Simulation summary

crystal & system & theory & remark & result \\
\hline
rebonded SB steps on clean Si(001)-(2×1) & reaction H2O(g) → OH* + H* (dissociative adsorption) at two neighbouring rebonded atoms at a step's foot (bare Si and bare Si), 4.73 nm² slab cell & transition-state theory on rev-vdW-DF2//r²SCAN+rVV10 & r2SCAN+rVV10 missed its lab check on barriers; the steps were kept buckled, though a level form with spins is lower in some methods & common logarithm of the barrier-crossing frequency per free site, in s⁻¹, from the gas at 1 Torr and 1000 °C 4.8 \\
single-silanol-terminated (101) surface of α-cristobalite SiO$_{2}$ with a hydroxyl density of 4.9 nm⁻² & etch step (*NH)2(*O)SiF + H2O(g) → (*NH)2SiF(OH) + *OH (H2O breaking the Si-O back bond; NH in place of two of the site's O neighbours), periodic slab with a lateral area of 1.63 nm² & transition-state theory on r²SCAN+rVV10 & this method missed its lab check on barriers & log10 of the elementary-step rate per free surface site in s⁻¹ from the gas at p = 1 Torr and T = 250 °C -9.8; log10 of the elementary-step rate per free surface site in s⁻¹ from the gas at p = 1 Torr and T = 600 °C -5.1; log10(k/s⁻¹) for barrier crossing from the adsorbed state at 25 °C -19.0; log10(k/s⁻¹) for barrier crossing from the adsorbed state at 250 °C -5.7; log10(k/s⁻¹) for barrier crossing from the adsorbed state at 600 °C 1.3 \\